First-principles data

1. H-passivated Si(001)-(2×1), reaction GeH4(g) + H* → GeH3* + H2(g) (exchange with a surface group; the molecule's Ge atom gives one of its own H atoms to the leaving group, and takes the surface's) at a surface Ge atom next to Si, 2.36 nm² slab cell: r2SCAN+rVV10 Ge–Ge distance for the bond formed in the reaction, in the product 2.41 Å, product-state bond length of the newly formed Ge–H bond 1.53 Å